Simulation summary

Crystal & Method & Remark & Thermodynamic threshold (T = 0 K) [eV] \\
\hline
gas-phase dissociative electron attachment e⁻ + Si(allyl)Cl3 → SiCl3⁻ + allyl & CCSD(T)//ωB97X-D3(BJ) & not checked against measurements & 0.45 \\
gas-phase ion-pair formation e⁻ + Mo(MeCp)(CO)2(NO) → Mo(MeCp)(CO)(NO)⁻ + CO⁺ + e⁻ & r2SCAN-D4//ωB97X-D3(BJ) & not checked against measurements & 14.76 \\